Computed values

r2SCAN run on CsLi2(OH)3 in P21/m finished: elastic constant (C11) = 34.9 GPa, elastic constant (C12) = 20.3 GPa, elastic constant (C13) = 17.2 GPa, elastic constant (C22) = 78.8 GPa, elastic constant (C23) = 15.4 GPa, elastic constant (C33) = 45.6 GPa
r2SCAN+rVV10 run on monoclinic MnZrSe4 in C2/m finished: elastic constant (C44) = 24.8 GPa, elastic constant (C55) = 14.6 GPa, elastic constant (C66) = 19.4 GPa, elastic constant (C15) = -5.0 GPa, elastic constant (C25) = -4.0 GPa, elastic constant (C35) = -18.8 GPa
r2SCAN run on Nd4Cu2O7 in C2/m finished: elastic constant (C11) = 189 GPa, elastic constant (C12) = 69.5 GPa, elastic constant (C13) = 87.6 GPa, elastic constant (C22) = 234 GPa, elastic constant (C23) = 110 GPa, elastic constant (C33) = 196 GPa
r2SCAN run on trigonal CaYGa2Al2 in P-3m1 finished: elastic constant (C11) = 162 GPa, elastic constant (C12) = 38.8 GPa, elastic constant (C13) = 25.3 GPa, elastic constant (C33) = 75.8 GPa, elastic constant (C44) = 35.4 GPa, elastic constant (C14) = 3.0 GPa